DFT results

gas-phase protonolysis TS for RuH2(PF3)4 + HCl → RuHCl(PF3)4 + H2, singlet pathway
functional: ωB97X-V
interatomic distance R(Ru-H) of the cleaving bond: 2.51 Å
bond order (Mayer) of the Ru–H bond undergoing cleavage: 0.17
interatomic distance R(H-Cl) of the cleaving bond: 1.29 Å
bond order (Mayer) of the H–Cl bond undergoing cleavage: 0.94
d(Ru–Cl) of the forming bond: 3.07 Å
Mayer bond order of the incipient Ru···Cl bond: 0.20